Simulation summary

formula  space group  system  functional  remark  result
α-Ta2C  P-3m1  conduction electrons  HSE06 + spin-orbit coupling  -  900 K Seebeck coefficient when doped to 1e+18 carriers per cubic centimeter -78 μV K⁻¹; 900 K Seebeck coefficient when doped to 1e+19 carriers per cubic centimeter -78 μV K⁻¹; 900 K Seebeck coefficient when doped to 1e+20 carriers per cubic centimeter -77 μV K⁻¹; 900 K Seebeck coefficient when doped to 1e+21 carriers per cubic centimeter -72 μV K⁻¹
BiAlO3  Pmc21  positive charge carriers (holes)  HSE06 + spin-orbit coupling  -  900 K Seebeck coefficient when doped to 1e+18 carriers per cubic centimeter 647 μV K⁻¹; 900 K Seebeck coefficient when doped to 1e+19 carriers per cubic centimeter 450 μV K⁻¹; 900 K Seebeck coefficient when doped to 1e+20 carriers per cubic centimeter 267 μV K⁻¹; 900 K Seebeck coefficient when doped to 1e+21 carriers per cubic centimeter 147 μV K⁻¹
In2SiF6  Fmmm  holes  r2SCAN + spin-orbit coupling  -  900 K Seebeck coefficient when doped to 1e+18 carriers per cubic centimeter 660 μV K⁻¹; 900 K Seebeck coefficient when doped to 1e+19 carriers per cubic centimeter 462 μV K⁻¹; 900 K Seebeck coefficient when doped to 1e+20 carriers per cubic centimeter 266 μV K⁻¹; 900 K Seebeck coefficient when doped to 1e+21 carriers per cubic centimeter 98 μV K⁻¹
MgTiSiO5  Cc  holes  r2SCAN + spin-orbit coupling  The holes are so heavy that they may hop rather than move in bands, which the calculation assumes  900 K Seebeck coefficient when doped to 1e+18 carriers per cubic centimeter 858 μV K⁻¹; 900 K Seebeck coefficient when doped to 1e+19 carriers per cubic centimeter 660 μV K⁻¹; 900 K Seebeck coefficient when doped to 1e+20 carriers per cubic centimeter 461 μV K⁻¹; 900 K Seebeck coefficient when doped to 1e+21 carriers per cubic centimeter 262 μV K⁻¹
YPtGe2  Immm  positive charge carriers (holes)  r2SCAN + spin-orbit coupling  The undoped crystal's own electrons and holes change the coefficient by 10 μV/K or more up to 10²¹ per cm³ at 300 K, up to 10²¹ at 600 K and up to 10²¹ at 900 K, and the second set's often at heavier doping and lower temperature too. Those values hang on the overlap, and on giving electrons and holes the same relaxation time. HSE06 gives these bands no gap  900 K Seebeck coefficient when doped to 1e+18 carriers per cubic centimeter 8 μV K⁻¹; 900 K Seebeck coefficient when doped to 1e+19 carriers per cubic centimeter 8 μV K⁻¹; 900 K Seebeck coefficient when doped to 1e+20 carriers per cubic centimeter 9 μV K⁻¹; 900 K Seebeck coefficient when doped to 1e+21 carriers per cubic centimeter 11 μV K⁻¹
KAlF4  P21/m  electrons  r2SCAN + spin-orbit coupling  -  900 K Seebeck coefficient when doped to 1e+18 carriers per cubic centimeter -564 μV K⁻¹; 900 K Seebeck coefficient when doped to 1e+19 carriers per cubic centimeter -367 μV K⁻¹; 900 K Seebeck coefficient when doped to 1e+20 carriers per cubic centimeter -180 μV K⁻¹
Ba2TeO5  C2/c  conduction electrons  r2SCAN + spin-orbit coupling  -  900 K Seebeck coefficient when doped to 1e+18 carriers per cubic centimeter -574 μV K⁻¹; 900 K Seebeck coefficient when doped to 1e+19 carriers per cubic centimeter -376 μV K⁻¹; 900 K Seebeck coefficient when doped to 1e+20 carriers per cubic centimeter -191 μV K⁻¹; 900 K Seebeck coefficient when doped to 1e+21 carriers per cubic centimeter -62 μV K⁻¹
CaAl12Si4O27  P-3  conduction electrons  HSE06 + spin-orbit coupling  -  900 K Seebeck coefficient when doped to 1e+18 carriers per cubic centimeter -533 μV K⁻¹; 900 K Seebeck coefficient when doped to 1e+19 carriers per cubic centimeter -336 μV K⁻¹; 900 K Seebeck coefficient when doped to 1e+20 carriers per cubic centimeter -155 μV K⁻¹